Computed values

CuBr(110) [F-43m] covered by KNdS2(10-14) [R-3m] | r²SCAN+rVV10 | interfacial work of separation 0.657 J m⁻² | minimum distance across the interface d_min 2.16 Å | interface dipole potential -1.39 eV
Pnma IrGe(001) on I41/amd HfSiO4(100) | r²SCAN+rVV10 (remark: this method failed a lab check: work of separation) | interfacial work of separation 0.955 J m⁻²
Bi(0001) on WO3(−101) (monoclinic tungsten trioxide structure) | r²SCAN+rVV10 (remark: this method failed a lab check: a work of adhesion's change between two substrates) | interfacial work of separation 0.410 J m⁻² | effective work of adhesion min(W_sep, 2γ_metal) 0.407 J m⁻²
Th3N4(0001) [R-3m] covered by BAs(111)B [F-43m] | r²SCAN+rVV10 | interfacial work of separation 1.44 J m⁻² | minimum distance across the interface d_min 1.29 Å | interface dipole potential 2.36 eV
Os(0001) on W2C(101) (ζ-Fe2N structure) | r²SCAN+rVV10 | interfacial work of separation 4.68 J m⁻² | effective work of adhesion min(W_sep, 2γ_metal) 4.68 J m⁻² | Young contact angle θY 73.4 ° | equilibrium interface separation deq 2.07 Å
P63/mmc Ti3SiC2(0001) on F-43m InP(110), fit 3 | r²SCAN+rVV10 (remark: this method failed a lab check: work of separation) | interfacial work of separation 2.93 J m⁻²
ScBO3(10-14) [R-3c] covered by NbP(103) [I4_1md] | r²SCAN+rVV10 (remark: this method failed a lab check: work of separation) | interfacial work of separation 0.790 J m⁻²
TiS2(0001) [P-3m1] covered by GeTe(11-20) [R3m] | r²SCAN+rVV10 | interfacial work of separation 0.336 J m⁻² | minimum distance across the interface d_min 2.50 Å | interface dipole potential -1.11 eV
LiZn(100) [Fd-3m] covered by ZrNi3(10-10) [P6_3/mmc] | r²SCAN+rVV10 | interfacial work of separation 2.55 J m⁻² | minimum distance across the interface d_min 2.29 Å | contact potential Vc 1.49 eV
NiTe2(0001) [P-3m1] covered by Ti8Se3(001) [C2/m] | r²SCAN+rVV10 | interfacial work of separation 1.93 J m⁻² | minimum distance across the interface d_min 2.69 Å | contact potential Vc -0.923 eV
P42/mnm MoO2(101) on Fm-3m HfO2(110), fit 2 | r²SCAN+rVV10 (remark: this method failed a lab check: work of separation) | interfacial work of separation 1.97 J m⁻²
HfZrO4(001) [P2_1] [ferroelectric hafnia (100)] covered by NbN(100) [Fm-3m] | r²SCAN+rVV10 (remark: this method failed a lab check: work of separation) | interfacial work of separation 2.25 J m⁻²
Bi2Te2Se(0001) [R-3m] covered by Ge4As2Te7(0001) [R-3m] | r²SCAN+rVV10 | interfacial work of separation 0.346 J m⁻² | minimum distance across the interface d_min 3.72 Å
MnTiO3(0001) [R-3] covered by Au(111) [Fm-3m] | r²SCAN+rVV10 (remark: this method failed a lab check: work of separation) | interfacial work of separation 1.14 J m⁻²
F-43m YNiBi(110) on C2/c Y2SiO5(20-1), fit 2 | r²SCAN+rVV10 | interfacial work of separation 1.11 J m⁻² | minimum distance across the interface d_min 2.05 Å | interface dipole potential 1.23 eV
VP(10-10) [P6_3/mmc] covered by TaIrTe4(001) [Pmn2_1] | r²SCAN+rVV10 | interfacial work of separation 0.438 J m⁻² | minimum distance across the interface d_min 2.71 Å | contact potential Vc -0.537 eV